Within PBEsol, ZrK2TeO6 (No. 225) is found to have a lowest optical phonon frequency at Γ (imaginary shown as negative) of 133.9 cm^-1, a mean high-frequency relative permittivity of 4.309, a static refractive index n(0) averaged over directions of 2.076 and a Δn (ne − no) of 0.000.